DFT results

r2SCAN+rVV10 run on KTeSe (I-42d), temperature: 200 finished: lattice thermal conductivity along the most conductive direction at 200 K (BTE, r2SCAN) = 0.48 W/(m K), Tr(κL)/3 of the isotopically pure material at 200 K (BTE, r2SCAN functional) = 0.44 W/(m K), fractional four-phonon contribution to the inverse lifetime of heat-carrying phonons at 200 K from Boltzmann transport theory at the r2SCAN level = 12 %, κ-weighted median phonon MFP (r2SCAN, BTE, 200 K) = 16.1 nm